According to ωB97M-V/SMD//B3LYP-D4, the first intermediate in the aqueous oxidation of the Si-Sn bond of SiF3-SnH3 (a cluster model of SiGeSn) by H2O2 (3 further explicit waters, etchant at 1 mol/L, multistep oxidation; at this point: adduct) has a Si-Sn Wiberg bond order (bond to the leaving group) of 0.83, an IAO charge on the central Si atom of 1.62 e, a partial charge on the leaving tin from intrinsic atomic orbital analysis of 0.39 e and a Wiberg bond index of the newly formed Si–O bond of 0.52.